* ZrTi2C3 [I4/mmm], (110) surface, 8.9 Å film: BEEF-vdW (remark: doubtful: it includes the strain energy of another functional's geometry) specific surface energy 1.56 J/m²
* Ba₂Pd₆AuB [R3̄m, No. 166], neutral boron vacancy defect, 40-atom supercell: DFT-PBEsol DOS near EF (about ±0.4 eV) 0.424 states/eV per atom
* YVO4 [I41/amd], As substituting for V, 1 in 8: hybrid DFT (HSE06) calculated maximum gap around the Fermi energy 4.621 eV, calculated energy gap between occupied and unoccupied states 4.621 eV [experimental value: undoped YVO4 (I41/amd): band gap 3.5 eV (host of activated phosphor)]
* AgZnGa [I4mm, No. 107]: hybrid DFT (HSE06) (remark: doubtful: it includes the strain energy of another functional's geometry) E_form 0.00 eV per atom
* CaIrIn₄(001) surface [Pmma, No. 51], d_slab = 7.4 Å: r²SCAN+SOC (remark: doubtful: it includes the strain energy of another functional's geometry) specific surface energy 0.94 J/m²
* LiCaUF₈ [I4̄, No. 82]: BEEF-vdW largest atomic spin magnetic moment 1.019 Bohr magnetons
* ScAsO₃ [R3m, No. 160]: rSCAN electron band mass 1.08 mₑ
* ZrTa₂N [P4/nmm, No. 129], oxygen replacing nitrogen, 1/8 substitution: DFT (r2SCAN) cell length a 3.321 angstrom, unit-cell parameter c 11.16 angstrom, average distance from the dopant site to its 6 nearest neighbors 2.333 angstrom, change in cell volume per atom -0.117 %
* ScPt2Si2 [P4/nmm], Ti substituting for Sc, 1 in 8: r²SCAN+SOC DOS near EF (about ±0.4 eV) 0.402 states/eV per atom
* ordered Hf₀.₇₅Ti₀.₂₅Zr₂N [C2/m, No. 12]: SevenNet-l3i5 (machine-learned potential) E_form -0.95 eV per atom
* K₃InBr₄(100) surface [I4/mmm, No. 139], d_slab = 9.8 Å: hybrid DFT (HSE06) ionization potential (IP) 5.15 eV
* Ir₃Rh₂ [I4/mmm, No. 139]: DFT (r2SCAN) DOS near EF (about ±0.4 eV) 1.069 states/eV per atom
* Ag₅Cu₃ [C2/m, No. 12], manganese replacing copper (12-fold site), 1/9 substitution: DFT (r2SCAN) cell length a 9.465 angstrom, b-axis lattice constant 2.861 angstrom, unit-cell parameter c 9.395 angstrom, average distance from the dopant site to its 12 nearest neighbors 2.717 angstrom, change in cell volume per atom 1.211 %
* BaCu₂O₂ [I4₁/amd, No. 141], potassium replacing barium, 1/6 substitution: DFT (r2SCAN) calculated maximum gap around the Fermi energy 2.051 eV, calculated energy gap between occupied and unoccupied states 0.000 eV
* cadmium metatantalate (CdTa₂O₆) [C2/m, No. 12]: hybrid DFT (HSE06) calculated band gap Eg 5.38 eV
* InSb₃SeTe₅ [R3m, No. 160]: r²SCAN+D3(BJ) DOS near EF (about ±0.4 eV) 0.128 states/eV per atom